{"formula": "Cd₂GeSe₄(101) surface", "sg": "#121", "case": "5.2 Å film", "xc": "DFT-HSE06", "mean nearest-neighbour distance [Å]": 2.410, "height difference between the highest and lowest nuclei in the film [Å]": 3.805, "smallest interatomic separation [Å]": 2.323}
{"formula": "KBr₃(110) surface", "sg": "#2", "case": "10.9 Å film", "xc": "DFT-PBEsol", "mean nearest-neighbour distance [Å]": 2.719, "height difference between the highest and lowest nuclei in the film [Å]": 10.26, "smallest interatomic separation [Å]": 2.485}